First-principles data

[r2SCAN+rVV10] free-standing (001) slab of antipolar orthorhombic (Pbca) ZrO2 with 6 cation layers, indexed on a 10.1 × 5.3 × 5.1 Å cell, bare, doped with 1 Ge for Zr per 53 Å² cell, dopants in the second cation layer (remark: not checked against measurements): layer-resolved mean bond-vector change on doping, cation layer 1 from the dopant side = 0.55 angstrom, layer-resolved mean bond-vector change on doping, cation layer 2 from the dopant side = 0.43 angstrom, layer-resolved mean bond-vector change on doping, cation layer 3 from the dopant side = 0.08 angstrom, layer-resolved mean bond-vector change on doping, cation layer 4 from the dopant side = 0.02 angstrom, layer-resolved mean bond-vector change on doping, cation layer 5 from the dopant side = 0.01 angstrom, layer-resolved mean bond-vector change on doping, cation layer 6 from the dopant side = 0.00 angstrom
[r2SCAN+rVV10] a free-standing (100) film of 6 cation layers cut from polar orthorhombic (Pca21) HfO2, polar axis c, 1×2 cell, bare, doped with 1 Zr for Hf per 51 Å² cell, dopants in the second cation layer (remark: not checked against measurements): layer-resolved mean bond-vector change on doping, cation layer 1 from the dopant side = 0.01 angstrom, layer-resolved mean bond-vector change on doping, cation layer 2 from the dopant side = 0.02 angstrom, layer-resolved mean bond-vector change on doping, cation layer 3 from the dopant side = 0.01 angstrom, layer-resolved mean bond-vector change on doping, cation layer 4 from the dopant side = 0.00 angstrom, layer-resolved mean bond-vector change on doping, cation layer 5 from the dopant side = 0.01 angstrom, layer-resolved mean bond-vector change on doping, cation layer 6 from the dopant side = 0.00 angstrom
[r2SCAN+rVV10] free-standing Hf0.5Zr0.5O2 slab (parent phase: monoclinic P21/c, orientation: (111), cation layers: 6), Hf and Zr in alternate planes, bare, doped with 2 Gd for Hf and 1 O vacancy per 49 Å² cell, dopants in the second cation layer (remark: not checked against measurements): layer-resolved mean bond-vector change on doping, cation layer 1 from the dopant side = 0.44 angstrom, layer-resolved mean bond-vector change on doping, cation layer 2 from the dopant side = 0.40 angstrom, layer-resolved mean bond-vector change on doping, cation layer 3 from the dopant side = 0.18 angstrom, layer-resolved mean bond-vector change on doping, cation layer 4 from the dopant side = 0.09 angstrom, layer-resolved mean bond-vector change on doping, cation layer 5 from the dopant side = 0.04 angstrom, layer-resolved mean bond-vector change on doping, cation layer 6 from the dopant side = 0.02 angstrom
[r2SCAN+rVV10] freestanding HfO2 membrane with (111) faces and 6 cation layers, derived from the polar oIII polymorph (Pca2_1), polar axis c, 1×2 cell, with 2 × (OH⁻ added on the positive face and H⁺ added on the negative face), doped with 2 La for Hf and 1 O vacancy per 90 Å² cell, dopants in the outermost cation layer at the polarization's positive face (remark: not checked against measurements): mean bond-vector displacement upon doping in cation plane 1, counted from the positive polarization face = 0.41 angstrom, mean bond-vector displacement upon doping in cation plane 2, counted from the positive polarization face = 0.08 angstrom, mean bond-vector displacement upon doping in cation plane 3, counted from the positive polarization face = 0.02 angstrom, mean bond-vector displacement upon doping in cation plane 4, counted from the positive polarization face = 0.00 angstrom, mean bond-vector displacement upon doping in cation plane 5, counted from the positive polarization face = 0.00 angstrom, mean bond-vector displacement upon doping in cation plane 6, counted from the positive polarization face = 0.00 angstrom
[r2SCAN+rVV10] a free-standing (100) film of 6 cation layers cut from polar orthorhombic (Pca21) HfO2, polar axis c, 1×2 cell, bare, doped with 1 Y for Hf and 1 interstitial H per 51 Å² cell, dopants in the second cation layer (remark: not checked against measurements; includes a move of the H to the surface): layer-resolved mean bond-vector change on doping, cation layer 1 from the dopant side = 0.16 angstrom, layer-resolved mean bond-vector change on doping, cation layer 2 from the dopant side = 0.11 angstrom, layer-resolved mean bond-vector change on doping, cation layer 3 from the dopant side = 0.05 angstrom, layer-resolved mean bond-vector change on doping, cation layer 4 from the dopant side = 0.01 angstrom, layer-resolved mean bond-vector change on doping, cation layer 5 from the dopant side = 0.01 angstrom, layer-resolved mean bond-vector change on doping, cation layer 6 from the dopant side = 0.00 angstrom
[r2SCAN+rVV10] (10-10) slab in vacuum with 6 cation layers cleaved from bulk wurtzite GaN (space group P6_3mc), 2×1 cell, bare, doped with 1 Sc for Ga per 33 Å² cell, dopants in the second cation layer (remark: not checked against measurements): layer-resolved mean bond-vector change on doping, cation layer 1 from the dopant side = 0.09 angstrom, layer-resolved mean bond-vector change on doping, cation layer 2 from the dopant side = 0.08 angstrom, layer-resolved mean bond-vector change on doping, cation layer 3 from the dopant side = 0.02 angstrom, layer-resolved mean bond-vector change on doping, cation layer 4 from the dopant side = 0.01 angstrom, layer-resolved mean bond-vector change on doping, cation layer 5 from the dopant side = 0.00 angstrom, layer-resolved mean bond-vector change on doping, cation layer 6 from the dopant side = 0.00 angstrom
[r2SCAN+rVV10] freestanding (110)-oriented rutile TiO2 (P42/mnm) film 6 cation layers thick, 2×1 cell, bare, doped with 1 La for Ti and 1 interstitial H per 38 Å² cell, dopants in the middle layers (remark: not checked against measurements): average change in bond vectors upon doping, cation layer 1 counted inward from the surface, mean over both sides = 0.04 angstrom, average change in bond vectors upon doping, cation layer 2 counted inward from the surface, mean over both sides = 0.10 angstrom, average change in bond vectors upon doping, cation layer 3 counted inward from the surface, mean over both sides = 0.30 angstrom
[r2SCAN+rVV10] slab model of the tetragonal HfO2 (101) surface (P42/nmc, free-standing, 6 cation layers), indexed on a 3.6 × 3.6 × 5.2 Å cell, bare, doped with 1 Mg for Hf and 1 O vacancy per 45 Å² cell, dopants in the outermost cation layer (remark: not checked against measurements; includes the doped film's leaving its phase): layer-resolved mean bond-vector change on doping, cation layer 1 from the dopant side = 0.54 angstrom, layer-resolved mean bond-vector change on doping, cation layer 2 from the dopant side = 0.49 angstrom, layer-resolved mean bond-vector change on doping, cation layer 3 from the dopant side = 0.50 angstrom, layer-resolved mean bond-vector change on doping, cation layer 4 from the dopant side = 0.50 angstrom, layer-resolved mean bond-vector change on doping, cation layer 5 from the dopant side = 0.50 angstrom, layer-resolved mean bond-vector change on doping, cation layer 6 from the dopant side = 0.49 angstrom